Compound  System  Method  Remark  Shortest Mn-Mn distance within the cluster [Å]  Shortest distance to a surface O atom [Å]  Net Bader charge on the cluster [e]  Net Hirshfeld spin moment on the cluster [μB]  Adhesion energy against the free cluster frozen in this shape (positive if bound) [eV]
4-atom Mn cluster on TiN(111) terminated by a complete O layer at the positions of the next N layer  lowest flat-lying form  r2SCAN+rVV10  an idealized termination  2.93  2.08  3.62  0.6  7.65